Calculated properties

r²SCAN with semicore states predicts that a Zn atom (bonded to 5 O at 1.95 to 2.38 Å) in melt-quenched amorphous InGaZnO4 (quench rate 3 K/ps) (defect-free quenched configuration #2) (remark: such values missed their lab check; a learned potential made the glass) has a quadrupole coupling C_Q of ⁶⁷Zn of -27.7 MHz.